First-principles data

intermetallic V8Os in I4/mmm | r²SCAN | V 3d electron count per atom (filled states) 4.0 | occupied V 3d band centre relative to EF -1.46 eV | Os 5d electron count per atom (filled states) 7.0 | occupied Os 5d band centre relative to EF -3.29 eV
C14H26CdN2O14S2 in P-1 | r2SCAN+rVV10 | C 2p electron count per atom (filled states) 2.9 | band center ε_2p − E_VBM of occupied C states -4.69 eV | O 2p electron count per atom (filled states) 5.0 | band center ε_2p − E_VBM of occupied O states -3.96 eV | S 3p electron count per atom (filled states) 1.5 | band center ε_3p − E_VBM of occupied S states -7.05 eV